Calculated properties

Task: estimate the r²SCAN result for a Sn₃FeCa(100) slab (I4mm, No. 107) (7.1 Å thick layer) (remark: doubtful: it includes the strain energy of another functional's geometry).
Answer: surface energy 0.58 J/m2

Task: estimate the SevenNet-0+D3(BJ) (machine-learned potential) result for the (110) surface of Bi2OSF2 (Pmc21) (3.4 Å film).
Answer: surface energy 0.42 J/m2

Q: What does PBEsol give for a NiMnN₂(110) slab (I-42d, No. 122) (6.0 Å thick layer)?
A: The surface energy is 1.48 J/m2.

Q: What does r²SCAN+SOC give for a GaZn₂LaGe(010) slab (Imm2, No. 44) (6.4 Å thick layer)?
A: The surface energy is 0.97 J/m2.